First-principles data

A surface Rh atom (bonded to 9 Rh, and to In of the adsorbate; level with the adsorbate-free surface's top heavy atom; one of 3 alike) beside the adsorbed product of the step InMe3 → InMe2* + Me* on adsorbate-free Rh (111) facet (coverage 1.01 × 10¹⁴ cm⁻²) was studied in r2SCAN on r2SCAN+rVV10 geometries (remark: the product may have lower forms), where its ground-state Bader charge of Rh equals -0.18 e and its Bader charge on Rh in the core-hole state, including the charge of the hole equals -0.27 e.